Simulation summary

Compound  Space group  System  Theory  Remark  Heat of formation [eV per atom]  observed
SnZnNa2Se4  No. 42  -  MACE-MPA-0 (machine-learned potential)  -  -0.72  -
VSiO2  R-3m  -  LDA  doubtful: it includes the strain energy of another functional's geometry  -2.12  -
V2WS2Se4  No. 156  magnetic ordering: ferromagnetic  r2SCAN+D3(BJ)  doubtful: it includes the strain energy of another functional's geometry  -0.86  -
Ag3Hg4  No. 139  -  PET-OMAD-S (machine-learned potential)  -  0.02  Ag3Hg4 (phase not stated): formation enthalpy = -1.3 kJ/mol
CrV2NbN4  No. 65  -  MS-B86bl  doubtful: it includes the strain energy of another functional's geometry  -0.74  -
WSSe  No. 6  -  rev-vdW-DF2  -  -0.75  -
TlSbF4  No. 5  -  SevenNet-0 (machine-learned potential)  doubtful: it relaxed to a cell whose proportions differ from the given one's by over 8%  -2.18  -
ordered In0.5Ga0.5B2  No. 71  -  RPA@r2SCAN  -  0.45  -
SrCaPt6Ga4  P6/mmm  -  SCAN  doubtful: it includes the strain energy of another functional's geometry  -1.02  -
GaRhU  No. 189  -  N12  -  -0.65  -
RbMgBiCl6  P312  -  MACE-MPA-0 (machine-learned potential)  -  -1.67  -
CuCo2Ta  No. 225  -  HSE06  -  0.18  -
WMoTl2BaO8  No. 160  -  r²SCAN  -  -2.23  -
Pt2Hf  No. 139  -  PBEsol  -  -1.04  -
Ga6AsSb5  No. 146  -  PBEsol  -  -0.13  -
ordered Cs2AuP0.5Sb0.5  No. 38  -  PET-OMat-S+D3(BJ) (machine-learned potential)  -  -0.47  -
Al2Co2Ir2MnHf  No. 115  -  PBEsol  -  -0.64  -
PdNi2Ti  No. 123  -  mBEEF  -  -0.54  -
Bi6In3SbAs2  No. 12  -  r²SCAN  -  0.09  -
NbAu  Pnma  -  HSE06  -  -0.02  -
HfBaAs2O8  No. 12  -  LDA  doubtful: it includes the strain energy of another functional's geometry  -2.46  -
ZnLiNaTe2  No. 156  -  PBEsol  -  -0.73  -
BaLaFeTiO6  I-4  -  PBEsol  not the ground state  -2.83  -
Al3Ta2  No. 12  -  PBEsol  -  -0.22  Al3Ta2 (phase not stated): formation enthalpy = -94.6 kJ/mol (298 K, Knudsen effusion mass spectrometry)
VTiGe2Si2  No. 22  -  r2SCAN+SOC  -  -0.33  -
Zr3N  P6322  -  SevenNet-0 (machine-learned potential)  -  -0.99  -
SrPdZnAsSb  P4/nmm  -  r2SCAN+SOC  -  -0.69  -
Al3Cu2RhSc3  No. 189  -  MACE-MPA-0 (machine-learned potential)  doubtful: it relaxed to a cell whose proportions differ from the given one's by over 8%  -0.62  -
PtNi6Ge4  No. 156  -  r²SCAN  -  -0.21  -
CH3Cl  No. 36  -  rev-vdW-DF2  doubtful: it includes the strain energy of another functional's geometry  -0.29  -
CoIr2Zr  No. 123  -  HSE06  -  -0.50  -
Ni4PdCo  No. 6  -  r²SCAN  -  0.04  -